{"formula": "double perovskite La₂ZnTiO₆(111)", "xc": "r²SCAN", "ionization potential [eV]": 6.0}
{"formula": "Zr3O4Te2", "sg": "I4/mmm", "case": "(001) surface", "xc": "r²SCAN", "ionization potential [eV]": 5.6}
{"formula": "Cs₂AsTe₃(111̄)", "sg": "P2₁/c, monoclinic", "xc": "r2SCAN+rVV10", "ionization potential [eV]": 3.8}
{"formula": "BaLaGaO₄(011)", "sg": "P2₁2₁2₁, orthorhombic", "xc": "r²SCAN", "ionization potential [eV]": 5.0}
{"formula": "Ag₂PbS₃(110)", "sg": "Cmc2₁, orthorhombic", "xc": "r²SCAN", "ionization potential [eV]": 5.2}
{"formula": "β-BaB₄O₇(101)", "xc": "r²SCAN", "ionization potential [eV]": 6.3}
{"formula": "BiScSe3", "sg": "P21/m", "case": "(10-1) surface", "xc": "r2SCAN+rVV10", "ionization potential [eV]": 5.7}
{"formula": "CoGa2O4", "sg": "Fd-3m", "case": "(100) surface", "xc": "r2SCAN+U+rVV10", "ionization potential [eV]": 5.8}
{"formula": "ordered CdTe₀.₂Se₀.₈(120)", "sg": "I4̄, tetragonal", "xc": "r2SCAN+rVV10", "ionization potential [eV]": 5.8}
{"formula": "Bi3InO6", "sg": "Cmc21", "case": "(110) surface", "xc": "r²SCAN", "ionization potential [eV]": 5.8}
{"formula": "BaY₂F₈(100)", "sg": "C2/m, monoclinic", "xc": "r²SCAN", "ionization potential [eV]": 8.8}
{"formula": "Ca₂Mn₂As₂O(111)", "sg": "C2/m, monoclinic", "xc": "r²SCAN", "ionization potential [eV]": 3.9}